Simulation summary

We ran transition-state theory on optB88-vdW//r2SCAN+rVV10 (no better than guessing on published processes) on the initial uptake of (2,4-dimethylpentadienyl)(ethylcyclopentadienyl)ruthenium after the inhibitor aniline (100 Pa; a layer with a one-molecule gap in each cell wherever it stays) on uncovered TiN(100) compared with amorphous SiO₂ having an OH density of 4.1 nm⁻² (precursor partial pressure 10 Pa) (remark: r2SCAN+rVV10 missed its lab check on sticking probabilities; first steps on ideal surfaces, not a film's selectivity; one patch of a glass that a learned potential made; the slab has a lower form; this approach missed its lab check on selectivity; uptake on SiO2 is rough; uptake on TiN(100) is rough) and found that its log10 of the uptake rate on TiN(100) over that on SiO₂ at 250 °C is -33.1 and its log10 of the uptake rate on TiN(100) over that on SiO₂ at 350 °C is -28.8.